{"formula": "SnSr2S3", "sg": "C2/c", "case": "(001) surface, 15.9 Å slab", "xc": "PBEsol", "theoretical direct gap E_g,dir [eV]": 1.745}
{"formula": "In2TeS", "sg": "Pmn21", "case": "(110) surface, 6.3 Å slab", "xc": "AM05", "theoretical direct gap E_g,dir [eV]": 1.689}
{"formula": "CdSr2As2", "sg": "Cmc21", "case": "(100) surface, 8.8 Å slab", "xc": "HSE06", "theoretical direct gap E_g,dir [eV]": 0.910}
{"formula": "Pb3Se2Te", "sg": "P2/m", "case": "(110) surface, 7.6 Å film", "xc": "HSEsol", "theoretical direct gap E_g,dir [eV]": 1.303}